Simulation summary

Formula & System & Theory & Remark & Result \\
\hline
β-Si$_3$N$_4$(0001) with NH$_2$ and NH coverages of 6.0 and 6.0 nm⁻² & gain peak (mostly the scissor of NH2 bonded to Si) in the infrared difference spectrum (after less before, reacting groups only, field normal to the surface, 20 cm-1 line width) of the step Ru(dmbd)(CO)3 → Ru(dmbd)(CO)2* + CO (dmbd = 2,3-dimethylbutadiene), cell area 1.5 nm² & r2SCAN+rVV10 & not checked against measurements; the product may have lower forms & infrared intensity gained (per cell, as that of one line of the same height) 25 km/mol \\
H-terminated Ge(111) (one H per surface Ge atom) & etch step (*Ge)GeF3 + HF(g) + HF(g) → *GeH + GeF4(g) + HF(g) (HF breaking the last Ge-Ge back bond, with a second HF as the proton's relay; once the site has reacted with 2 HF), 1.25 nm² surface cell & rev-vdW-DF2//r2SCAN+rVV10 & not checked against measurements; may include the relief of strain in an etched pit; other bonds change too; the product probably lies well above its usual form & reaction energy (from the separated reactants to the separated products) 1.23 eV \\
Fe_6 cluster adsorbed on Pt(111) & energetically preferred 3D or upright adsorption geometry & r2SCAN+rVV10 & includes a change of the slab's own moment & shortest Fe-Fe distance within the cluster 2.41 Å; shortest distance to a surface Pt atom 2.43 Å; net Bader charge on the cluster 2.67 e; net Hirshfeld spin moment on the cluster 20.5 μB; adhesion energy against the free cluster frozen in this shape (positive if bound) 15.79 eV \\
SiH3SiH2 adsorbed on Ru(0001) precovered with 5.9 Cl per nm² & 1.02 nm² cell & RPBE//rev-vdW-DF2 & the same calculation in rev-vdW-DF2 missed its lab check on clean surfaces; an adsorbate has partly split & formation energy (against SiH4(g) and H2(g)) -1.39 eV \\